{"formula": "bare Mo(110)", "case": "surface Mo atom (bonded to 10 Mo, and to 2 Cl of the adsorbate; 0.1 Å above the adsorbate-free surface's top heavy atom) beside reacted InCl3 (split into In (on Mo) and 3 × Cl (on Mo)), coverage 0.89 per nm²", "xc": "r²SCAN+rVV10", "remark": "other products may be lower", "shortest Mo-Mo bond distance [Å]": 2.67, "longest Mo–Mo bond length [Å]": 3.17, "shortest surface–adsorbate Mo–Cl distance [Å]": 2.60, "maximum bond length r_max(Mo–Cl_ads) [Å]": 2.62}